| Crystal | Space group | System | Functional | Result |
|---|---|---|---|---|
| Ba6LaO7 | I4/mmm | - | SCAN | heat of formation -2.8 eV/atom |
| Ag2MgSn2Cl8 | Pnn2, orthorhombic | - | r2SCAN+rVV10 | effective hole mass m_h* along the direction of largest mass 3.63 m0; energy separation between the highest and second-highest valence bands at the VBM k-point 0.14 eV; minimum splitting between the top two valence bands near the VBM 0.00 eV; depth of the highest opposite-spin valence state below the valence band maximum 0.00 eV |
| BaHgS2 | Pa-3, cubic | - | r2SCAN | ion-clamped dielectric constant (r²SCAN) 4.98 |
| TlHf3Te2 | P4/mmm, tetragonal | - | r2SCAN+rVV10 | heat of formation -0.5 eV/atom |
| CsCo24Ge26 | P-62m | - | r2SCAN | net spin moment 0.0 μB/atom |
| Al2Si2O7 | Aea2, orthorhombic | - | r2SCAN | bulk modulus B_0 60 GPa |
| ReSiB (110) | I4mm, tetragonal | - | r2SCAN | surface formation energy 2.6 J/m² |
| Ba4Be4Ge19 | I-43m, cubic | - | r2SCAN | bulk modulus B_0 66 GPa |
| Na2Sn3O7 | P-1, triclinic | - | r2SCAN+rVV10 | average volume per atom 14 Å^3/atom |
| Sc2PbC | P6_3/mmc, hexagonal | - | r2SCAN | G-modulus 62 GPa; elastic modulus 152 GPa |
| Th2Ge2AsTe | P4/nmm, tetragonal | - | r2SCAN | net spin moment 0.0 μB/atom |
| Tc3Ni (0001) | P6_3/mmc, hexagonal | spin-unpolarized | r2SCAN | workfunction 5.2 eV |
| Cu3Au4Al7O14 | R-3m, rhombohedral | - | r2SCAN | crystallographic density D_x 7.77 g/cm^3; energy above the convex hull of competing phases 72 meV/atom; crystal binding energy relative to isolated atoms 5.39 eV/atom |
| AlTi2S6 | P-31m, trigonal | - | vdW-DF3-opt2 | crystallographic density D_x 3.13 g/cm^3; energy above the convex hull of competing phases 106 meV/atom; total density of states (TDOS) at E_F 0.33 per eV per atom |
| MnFeB2 | Pmc21 | - | r2SCAN | heat of formation -0.4 eV/atom |
| HfVB4 | Immm, orthorhombic | - | r2SCAN | average volume per atom 9 Å^3/atom |
| CrC16S7F48 | P1, triclinic | - | r2SCAN+rVV10 | heat of formation -1.2 eV/atom |
| LaGe | Cmcm | - | r2SCAN | maximum local moment m_max 0.14 μ_B; magnetic polarization J 0.00 T; spin polarization ratio at the Fermi energy (absolute value) 0.00 %; energy of the lowest non-ferromagnetic order relative to the ferromagnetic state -11 meV per magnetic atom |
| LiZnBeAlS4 | Pc | (010) surface | r2SCAN | surface formation energy 0.5 J/m² |
| Ni12Cu2Al13Ge2 (0001) | P-3m1, trigonal | spin-unpolarized | r2SCAN | surface formation energy 0.6 J/m² |
| Tl2GeF6 | R-3m | - | r2SCAN | bulk modulus B_0 27 GPa |
| NaSr2Hf4Zn12 | R3m, rhombohedral | - | r2SCAN+rVV10 | G-modulus 30 GPa; elastic modulus 74 GPa |
| Ag9Au17Sb | Imm2 | - | r2SCAN | G-modulus 27 GPa; elastic modulus 76 GPa |
| CsZr8Ga2Si4As2 | Cmmm, orthorhombic | - | r2SCAN | bulk modulus B_0 91 GPa |